{"compound": "slab of Si(100)-(2×1) with each dimer atom capped by one H and HCl subsequently added at an areal density of 3.4 nm⁻²", "system": "recoil ejection of SiCl3 from the surface, whole SiCl3 group kicked along the outward surface normal, 1 Si–Si bond to the surface, group's Si atom 1.19 Å below the topmost atom, 1.18 nm² cell, 0 K", "method": "RPBE on r²SCAN geometries", "remark": "the same calculation in r2SCAN missed its lab check on differences between elements' cohesive energies", "energy to remove a neutral SiCl3 fragment to infinity without any relaxation [eV]": 2.37}